Calculated properties

formula  symmetry  method  result
MgBeTe2  R3m  r2SCAN+rVV10  atomic volume 28 A^3/atom
La3ScGe3  Pnma  r²SCAN  atomic volume 29 A^3/atom
MnNi4Be2Ga  P4/mmm  r²SCAN  maximum atomic magnetic moment μ_max 3.59 μB; ferromagnetic stabilization energy relative to the lowest competing magnetic order -247 meV per magnetic atom
sodium samarium uranium oxide (NaSmUO5)  P21/c, #14  r²SCAN  ρ 7.14 g/cm³